DFT results

Crystal	Symmetry	System	Theory	Result
Ta3N5	Cmcm	Zr on Ta's site, on the 4c site with 6 N neighbours at a mean 2.08 Å	DD-RSH-CAM	Zr–N nearest-neighbour bond length for charge +3 2.10 angstrom; displacement of Zr from the lattice site in charge state +3 0.16 angstrom
ordered Ga0.125Al0.875N	Cm, no. 8	Zr_Al defect, chemically ordered alloy, 4b site, 4 N neighbors, mean bond length 1.89 Å	DD-RSH-CAM	Zr–N nearest-neighbour bond length for charge -2 2.02 angstrom; displacement of Zr from the lattice site in charge state -2 0.42 angstrom
alpha-Si3N4	-	Zr_Si defect, at the 6c position, 4 × N at ⟨d⟩ = 1.74 Å	r2SCAN	Zr–N nearest-neighbour bond length for charge -4 2.11 angstrom; displacement of Zr from the lattice site in charge state -4 0.55 angstrom